Computed values

Hf2SnS2Se4 (P3m1), +2% uniaxial strain along [11-20]; r²SCAN+D3(BJ); a-axis lattice constant 3.736 Å; lattice parameter c 18.27 Å; density 6.359 g cm⁻³; mean NN distance 2.618 Å; shortest Se nearest-neighbour distance 2.656 Å; longest Se–neighbour distance in the first coordination sphere 2.697 Å
Br1 H1 O1 Rb2 (P21/m, #11), uniaxial strain ε = +1% along [001]; GGA-PBEsol; energy difference ΔE with respect to the unstrained lattice 0.184 meV/atom; axial stress under uniaxial loading (tensile positive) 0.231 GPa
Co1 Mn1 Ni1 Pt1 (Pmmm, #47); MVS; total magnetic moment per atom 1.71 Bohr magnetons per atom
Ag2 Cu1 Sb1 Te4 (I-42m, #121); GGA-PBEsol (remark: without LO-TO splitting); highest Γ-point phonon frequency 180 cm-1
Be2 S2 Se3 Te1 Zn4 (C2, #5); r²SCAN; effective mass of electrons 0.20 mₑ
In2 Sc1 Zn1 (P4/mmm, #123); HISS; computed bandgap 0.00 eV
Ga2 O1 (P63mc, #186); r²SCAN+rVV10; computed bandgap 0.00 eV
IrAl3 (Cmcm); mBEEF; average volume per atom 14.7 Å³ per atom
ScZnAlO4 (R3m), +2.4% uniaxial strain along [0001]; r²SCAN; mean lateral strain ε_lat -0.687 %
Pd1 Sr2 (Fm-3m, #225); N12; Voigt–Reuss–Hill shear modulus 9.07 GPa; VRH Young's modulus 24.43 GPa; C11 63.87 GPa; C12 7.98 GPa; C44 3.24 GPa; VRH Poisson's ratio 0.347
Ru1 Ti1 V2 (F-43m, #216), at 9 GPa; r²SCAN; a-axis lattice constant 5.967 Å; density 7.843 g cm⁻³; mean NN distance 2.584 Å
Mg2 Pt1 (C2/c, #15); WC; electronic density of states near the Fermi level (within about 0.2 eV) 0.287 states/eV per atom
SrRuZnH6 (R3m); r²SCAN; average volume per atom 10.8 Å³ per atom
Ag2 Cl3 K1 (Immm, #71); SCAN (remark: doubtful: it includes the strain energy of another functional's geometry); formation enthalpy -1.14 eV atom⁻¹
Cs4 Cu1 O2 Rb1 Se1 (P4/mmm, #123); MACE-MPA-0 (machine-learned potential) (remark: without LO-TO splitting); highest Γ-point phonon frequency 606 cm-1
PtAs2 (Pa-3); GGA-PBEsol; longitudinal sound speed in the polycrystalline material 5.098 km/s; transverse acoustic velocity vT in polycrystalline form 2.924 km/s; ΘD (elastic) 370.0 K [lab value: Debye temperature 325 K (approximate)]